Calculated properties

Q: What does optB88-vdW//rev-vdW-DF2 give for the reaction N2H4* + Br* → NH2NH* + HBr* on Mo(110) precovered with 5.3 Br per nm² (1.12 nm² cell) (remark: the same calculation in rev-vdW-DF2 missed its lab check on clean surfaces' barriers; the layer rearranges into a higher form than its reference, and a lower one may exist)?
A: The reverse activation energy relative to the separately adsorbed products is 0.72 eV.